Calculated properties

formula & space group & method & cell volume per atom [Å³/atom] \\
\hline
monoclinic Ta₂₄ScAs₁₆S₁₆ & Pm, monoclinic & DFT-r2SCAN & 18.1 \\
monoclinic YLuLi₂Te₄ & P2/m, monoclinic & r2SCAN+rVV10 & 27.9 \\
BiNb2S4 & Imm2 & r2SCAN+rVV10 & 21.1 \\
tetragonal HgAg₂GeTe₄ & P4̄2m, tetragonal & r2SCAN+rVV10 & 31.8 \\
LiNi6I12Br & R-3 & r2SCAN+rVV10 & 28.4 \\
orthorhombic AlKTeSe & Fmmm, orthorhombic & r2SCAN+rVV10 & 28.9 \\
monoclinic Pt₃Mo & C2/m, monoclinic & DFT-r2SCAN & 15.2 \\
Li2ZnTi3O8 & P213 & DFT-PBEsol & 10.3 \\